Computed values

monoclinic HfO2 (space group #14), N_i-N_i, charge -1, spin 1/2, about Ci symmetry, nucleus: O with 4 Hf at 2.13 to 2.35 Å, 2.57 Å from the atom with the most spin, mean of 2 alike
functional: HSE06
¹⁷O principal hyperfine coupling constant (smallest in magnitude): -0.01 MHz
intermediate-magnitude principal value of the ¹⁷O hyperfine tensor: -0.14 MHz
principal component of A(¹⁷O) with the largest absolute value: -1.51 MHz
core contribution to the ¹⁷O Fermi contact term: 0.02 MHz

α-quartz SiO2 (space group P3221), Al on Si's site next to Ge on Si's site, charge 0, spin 1/2, about C1 symmetry, nucleus: O with 1 Si at 1.59 Å and 1 Al at 1.69 Å, 2.72 Å from the atom with the most spin
functional: HSE06
remark: HSE06, which gave the structure, may spread the hole too far
¹⁷O principal hyperfine coupling constant (smallest in magnitude): 6.34 MHz
intermediate-magnitude principal value of the ¹⁷O hyperfine tensor: 6.70 MHz
principal component of A(¹⁷O) with the largest absolute value: -21.9 MHz
core contribution to the ¹⁷O Fermi contact term: 7.80 MHz

alpha-Al2O3, As_Al defect, charge -3, spin 1/2, about C1 symmetry, nucleus: O with 3 Al at 1.77 to 1.84 Å, 2.35 Å from the atom with the most spin
functional: HSE06
remark: this charge is never the stable one
¹⁷O principal hyperfine coupling constant (smallest in magnitude): -83.4 MHz
intermediate-magnitude principal value of the ¹⁷O hyperfine tensor: -83.6 MHz
principal component of A(¹⁷O) with the largest absolute value: -129 MHz
core contribution to the ¹⁷O Fermi contact term: 11.1 MHz

InGaZnO4 (space group P2/m), Li on Zn's site next to Si on Ga's site, Ga and Zn ordered in rows, charge +1, spin 1/2, about C1 symmetry, nucleus: O with 1 Ga at 1.92 Å, 1 Li at 2.02 Å and 1 Zn at 2.03 Å, with the most spin
functional: HSE06
¹⁷O principal hyperfine coupling constant (smallest in magnitude): 76.1 MHz
intermediate-magnitude principal value of the ¹⁷O hyperfine tensor: 77.7 MHz
principal component of A(¹⁷O) with the largest absolute value: -306 MHz
core contribution to the ¹⁷O Fermi contact term: 109 MHz